Simulation summary

| Crystal | Symmetry | Case | Method | Work function [eV] |
|---|---|---|---|---|
| MgPdSn | R-3m | (0001) surface plane, differently terminated | r²SCAN | 3.5 |
| Cs2Au3Br | P-3m1 | (10-12) surface plane | r2SCAN+rVV10 | 2.8 |
| TaWSi4 | P4/mmm | (101) surface plane | r²SCAN | 5.0 |
| CoMn4N5 | I4/m | (310) surface plane | r²SCAN | 3.6 |
| V2CrFe | Fm-3m | (210) surface plane, spin-unpolarized | PBEsol | 4.2 |
| Ta4CN3 | P-6m2 | (11-20) surface | r²SCAN | 4.5 |
| TlGeTe2 | Pbam | (110) surface plane | r2SCAN+rVV10 | 4.2 |
| Mn3Pt | P6_3/mmc | (30-31) surface plane | r²SCAN | 4.3 |
| Hf2Ni2Sn | P4_2/mnm | (100) surface plane, spin-unpolarized | r²SCAN | 3.8 |
| NaBaCu2Sb2 | P-3m1 | (0001) surface plane | r2SCAN+rVV10 | 3.0 |
| L10 PtHg | - | (111) surface plane | r²SCAN | 4.5 |
| La3Ni2B2N3 | I4/mmm | (112) surface plane, spin-unpolarized | r²SCAN | 2.3 |
| Mg4Ti5N9 | C2/m | (10-3) surface plane | r²SCAN | 3.0 |
| MgZr2N3 | P-3m1 | (01-13) surface plane | r²SCAN | 2.9 |
| Li2PtSi | F-43m | (110) surface plane | r²SCAN | 3.8 |
| Fe3Sn | Pm-3m | (221) surface | r²SCAN | 4.4 |
| LiMnIr6 | Pmmm | (010) surface | r²SCAN | 3.0 |
| BaPt2Be2 | I4/mmm | (105) surface plane | r²SCAN | 2.6 |
| CaCo2Si2 | I4/mmm | (103) surface, no spin | PBEsol | 3.9 |
| Sc2GaGeO2 | P4/mmm | (103) surface plane | PBEsol | 3.9 |
| HfBeGa2 | P4/mmm | (111) surface plane | r²SCAN | 4.5 |
| VPt3 | P63/mmc | (10-13) surface | r²SCAN | 4.9 |
| LaCu4P3 | P4/nmm | (102) surface plane | r²SCAN | 4.1 |
| CaIn4Pb5 | Cmmm | (100) surface plane | r²SCAN | 3.9 |
| Nd4TaN5 | C2/m | (100) surface | r²SCAN | 3.0 |
| Mg5In2Ga | I4/mcm | (301) surface plane | LDA | 3.9 |
| Zn10PbSn | I4_1/amd | (110) surface plane | r²SCAN | 4.0 |
| V2H | P4_2/mnm | (101) surface plane | r²SCAN | 4.0 |
| Zr5Mo | C2/m | (21-1) surface plane | r²SCAN | 3.2 |
| AgZn3 | Pmm2 | (100) surface plane | r²SCAN | 4.3 |
| Zr6RuOs2 | I4/mcm | (110) surface plane | r²SCAN | 3.2 |
| Ba4Pb3Ti4Nb4O24 | P-42m | (001) surface | r²SCAN | 3.1 |